First-principles data

TiAgAl5 (P4/mmm) | mBEEF | theoretical VBM–CBM gap: 0.00 eV